With r²SCAN+rVV10, we obtain for rhombohedral Ca₂Cu₃Ga [R3̄m, #166] an average volume per atom of 17.5 Å³ per atom.